According to GW (G₀W₀@PBE), layered hexagonal AlN ((10-10)-plane biaxial strain: -0.75%) has a calculated band gap Eg of 4.84 eV. Measurements on unstrained AlN (wurtzite, P63mc) find a band gap of 6.2 eV (300 K, direct). According to r2SCAN+D3(BJ)-ATM, spinel Y2CdS4 (space group Fd-3m) (at 1 GPa) has a calculated band gap Eg of 1.55 eV. At the LDA level, monoclinic ordered Hf0.5Zr0.25Ti0.25S2 (space group P2/m) shows a calculated band gap Eg of 0.25 eV. At the HSE06@PBE level, GeSn5N8 (space group Pm) shows a calculated band gap Eg of 1.22 eV.